DFT results

r²SCAN with HSE06's shift run on Sn₀.₇₁Ga₀.₁₅In₀.₁₄O₁.₈₅₅ glass (remark: a learned potential made the glass) finished: calculated Tauc optical gap = 2.29 eV, n at 633 nm = 2.066
r²SCAN with HSE06's shift run on Ti₀.₇₁Nb₀.₀₉Te₀.₂O₂.₀₄₅ glass (remark: a learned potential made the glass) finished: calculated Tauc optical gap = 3.87 eV, n at 633 nm = 2.279
HSE run on As₁₈Ge₄₀S₄₂ glass (remark: a learned potential made the glass) finished: calculated electronic gap not counting tail states = 1.89 eV
r²SCAN run on non-crystalline Ca₀.₇La₀.₃ (remark: a learned potential made the glass) finished: density = 2.780 g/cm3, average atomic coordination = 12.4, average distance between bonded atoms = 3.895 angstrom, energy of formation = 0.107 eV/atom
r²SCAN with HSE06's shift run on Ga₉Sb₃₈Te₅₃ glass (remark: a learned potential made the glass; this method failed a lab check: Tauc gap, between like materials) finished: calculated Tauc optical gap = 0.636 eV
r²SCAN run on B–N–H glass (45 at.% B, 40 at.% N and 15 at.% H, ρ = 2.411 g/cm³) (remark: a learned potential made the glass) finished: zero-frequency dielectric constant = 7.17
r²SCAN with HSE06's shift run on amorphous Ti81Bi19 oxide (remark: a learned potential made the glass) finished: calculated Tauc optical gap = 3.78 eV, n at 633 nm = 2.450
r²SCAN run on amorphous Si19.5B12.4Ge3.5O64.6 (remark: a learned potential made the glass) finished: zero-frequency dielectric constant = 3.86
r²SCAN run on Si₀.₇₅Al₀.₂₅O₁.₈₇₅ glass (remark: a learned potential made the glass) finished: zero-frequency dielectric constant = 4.45
r²SCAN with HSE06's shift run on SiBAlOxNy glass (Si:B:Al = 75:15:10, O:N = 51:49) (remark: a learned potential made the glass) finished: calculated Tauc optical gap = 5.21 eV, n at 633 nm = 1.741
r²SCAN+rVV10 run on SiBOxNy glass (Si:B = 77:23, O:N = 52:48) (remark: a learned potential made the glass) finished: density = 2.485 g/cm3, Young's modulus = 129 GPa, average cation coordination number = 3.72, average distance between bonded atoms = 1.642 angstrom, energy of formation = -1.85 eV/atom
r²SCAN run on Ti₀.₉W₀.₁O₂.₁ glass (remark: a learned potential made the glass) finished: zero-frequency dielectric constant = 29.6
r²SCAN with HSE06's shift run on Ge₂₀Se₄₀Si₆Te₃₄ glass (remark: a learned potential made the glass; this method failed a lab check: Tauc gap, between like materials) finished: calculated Tauc optical gap = 0.917 eV
r²SCAN run on non-crystalline Si₂₇Zr₇₃ (remark: a learned potential made the glass) finished: density = 5.981 g/cm3, average atomic coordination = 12.0, average distance between bonded atoms = 3.098 angstrom, energy of formation = -0.440 eV/atom
r²SCAN with HSE06's shift run on As₁₂Ge₁₅In₂₀Te₅₃ glass (remark: a learned potential made the glass; this method failed a lab check: Tauc gap, between like materials) finished: calculated Tauc optical gap = 0.671 eV
r²SCAN+rVV10 run on Pb₀.₅Bi₀.₄Ba₀.₁O₁.₂ glass (remark: a learned potential made the glass) finished: density = 7.870 g/cm3, Young's modulus = 31.1 GPa, average cation coordination number = 4.34, average distance between bonded atoms = 2.336 angstrom, energy of formation = -1.38 eV/atom